crystal; space group; functional; volume per atom [A^3/atom]
Sr2HfTiO6; Amm2; rVV10; 13.5